{"compound": "(310)-oriented WAl12 surface", "space_group": "Im-3", "system": "slab: large", "method": "DFT-r2SCAN", "adsorption energy of F by r2SCAN [eV]": -1.84}
{"compound": "ZrAg2Al5", "space_group": "P4mm", "system": "(001) surface, slab: large", "method": "DFT-r2SCAN", "adsorption energy of F by r2SCAN [eV]": -0.20}
{"compound": "(010)-oriented PdTiRuO6 surface", "space_group": "Cmmm", "system": "slab: large", "method": "DFT-r2SCAN", "adsorption energy of F by r2SCAN [eV]": 0.42}
{"compound": "(001)-oriented ordered Hf0.25Ti0.75GeSb surface", "space_group": "Pmma", "system": "slab: large", "method": "DFT-r2SCAN", "adsorption energy of F by r2SCAN [eV]": -0.40}
{"compound": "Hf5Zr3N2", "space_group": "Ibam", "system": "(021) surface", "method": "DFT-r2SCAN", "adsorption energy of F by r2SCAN [eV]": -2.64}
{"compound": "(111)-oriented Co7NiGe16 surface", "space_group": "Fm-3m", "system": "slab: large", "method": "DFT-r2SCAN", "adsorption energy of F by r2SCAN [eV]": -0.22}
{"compound": "(001)-oriented Re5Al8 surface", "space_group": "I4/mmm", "system": "slab: large", "method": "DFT-r2SCAN", "adsorption energy of F by r2SCAN [eV]": -2.11}
{"compound": "Ti6Ru2C5", "space_group": "R-3m", "system": "slab: large", "method": "DFT-r2SCAN", "adsorption energy of F by r2SCAN [eV]": -2.04}
{"compound": "(0001)-oriented Au2Ti6N5 surface", "space_group": "R-3m", "system": "slab: large", "method": "DFT-r2SCAN", "adsorption energy of F by r2SCAN [eV]": 0.07}
{"compound": "(0001)-oriented Ti2Mo7CuGe5C6 surface", "space_group": "P31m", "system": "slab: large", "method": "DFT-r2SCAN", "adsorption energy of F by r2SCAN [eV]": -0.66}
{"compound": "(100)-oriented Ti4C3N surface", "space_group": "Pm-3m", "system": "slab: large", "method": "DFT-r2SCAN", "adsorption energy of F by r2SCAN [eV]": -0.93}
{"compound": "(001)-oriented Ti2V2Mo6ZnGe3C8 surface", "space_group": "Aem2", "system": "slab: large", "method": "DFT-r2SCAN", "adsorption energy of F by r2SCAN [eV]": -1.97}